DFT results

## α-cristobalite SiO2(101) with 4.9 single silanols per nm², reaction O-H* + ZnMe2 → O-ZnMe* + CH4 (first ligand exchange), 1.63 nm² cell
r2SCAN+rVV10 results
final length of the Zn-O bond formed in the reaction: 1.80 angstrom